{"formula": "monoclinic TiPd3Si3", "sg": "C2/c", "xc": "r2SCAN", "magnetic moment [μ_B/atom]": 0.00}
{"formula": "orthorhombic Li2Tl2SiTe4", "sg": "Ibam", "xc": "r²SCAN+rVV10", "magnetic moment [μ_B/atom]": 0.00}
{"formula": "rhombohedral BaIr2O5", "sg": "R-3m", "xc": "r2SCAN", "magnetic moment [μ_B/atom]": 0.00}
{"formula": "triclinic beryllium molybdate", "sg": "P-1", "xc": "r²SCAN+rVV10", "magnetic moment [μ_B/atom]": 0.00}
{"formula": "monoclinic NbVMn6", "sg": "Pm", "xc": "r2SCAN", "remark": "the magnetic order is undecided", "magnetic moment [μ_B/atom]": 0.37}
{"formula": "orthorhombic MnZn2Ga2P4", "sg": "Pbcm", "xc": "r²SCAN+rVV10", "magnetic moment [μ_B/atom]": 0.00}
{"formula": "orthorhombic Y2Ru2Al", "sg": "Immm", "xc": "r2SCAN", "magnetic moment [μ_B/atom]": 0.00}
{"formula": "orthorhombic Zr2PON", "sg": "Pmma", "xc": "r²SCAN+rVV10", "magnetic moment [μ_B/atom]": 0.00}
{"formula": "tetragonal CaSnN2", "sg": "I-42d", "xc": "r²SCAN+rVV10", "magnetic moment [μ_B/atom]": 0.00}
{"formula": "V16Fe32Al15Si", "sg": "Im-3m", "xc": "r2SCAN", "magnetic moment [μ_B/atom]": 0.00}
{"formula": "hexagonal KHgAs", "sg": "P63/mmc", "xc": "r²SCAN+rVV10", "magnetic moment [μ_B/atom]": 0.00}
{"formula": "monoclinic BaBiO3", "sg": "C2/m", "xc": "r2SCAN", "magnetic moment [μ_B/atom]": 0.00}
{"formula": "tetragonal YIrB", "sg": "I41md", "xc": "r2SCAN", "magnetic moment [μ_B/atom]": 0.00}
{"formula": "SrCuSF", "sg": "P4/nmm", "xc": "r2SCAN", "magnetic moment [μ_B/atom]": 0.00}
{"formula": "NiCuSi2", "sg": "Pmmm", "xc": "r2SCAN", "magnetic moment [μ_B/atom]": 0.00}
{"formula": "monoclinic YScO2(O2)", "sg": "P2/c", "xc": "r2SCAN", "magnetic moment [μ_B/atom]": 0.00}
{"formula": "NiMnS2", "sg": "P63/mmc", "xc": "r²SCAN+rVV10", "magnetic moment [μ_B/atom]": 0.00}
{"formula": "orthorhombic ZrNbSi2", "sg": "Pmc21", "xc": "r2SCAN", "magnetic moment [μ_B/atom]": 0.00}
{"formula": "triclinic AgZn5C3", "sg": "P-1", "xc": "r2SCAN", "magnetic moment [μ_B/atom]": 0.00}
{"formula": "orthorhombic Ga(CO3)F", "sg": "C2221", "xc": "r²SCAN+rVV10", "magnetic moment [μ_B/atom]": 0.00}
{"formula": "ZrCrSi", "sg": "P-62m", "xc": "r2SCAN", "magnetic moment [μ_B/atom]": 0.62}
{"formula": "cubic V2SiS4", "sg": "Fd-3m", "xc": "r2SCAN", "magnetic moment [μ_B/atom]": 0.00}
{"formula": "trigonal VWN3", "sg": "P3m1", "xc": "r2SCAN", "magnetic moment [μ_B/atom]": 0.00}
{"formula": "cubic zirconium disulphide", "sg": "Fd-3m", "xc": "r²SCAN+rVV10", "magnetic moment [μ_B/atom]": 0.00}